Computed values

When SbO2F (Cc) is calculated with r2SCAN, the phonon cut-off frequency ν_max is 918 cm^-1, the frequency of the highest longitudinal optical (LO) mode at the Γ point is 918 cm^-1, the arithmetic mean of the phonon frequencies is 370 cm^-1, the Debye temperature ΘD based on the mean phonon frequency ⟨ω⟩ is 709 K, the width of the largest phonon bandgap is 239 cm^-1 and the E_ZPE is 68.7 meV per atom. When MgVO3 (Cmcm) is calculated with PBEsol+U, the wavenumber of the most intense infrared band is 524 cm^-1, the intensity of the strongest infrared line is 1183 km/mol, the combined IR intensity of all vibrational modes is 3364 km/mol and the highest polar longitudinal optical phonon frequency is 1062 cm^-1.